(100)-oriented tetragonal CaGa<sub>4</sub> surface (I4/mmm), 10.8 Å film
functional: BEEF-vdW
remark: doubtful
density of states within about 0.2 eV of the Fermi energy: 0.356 states/eV per atom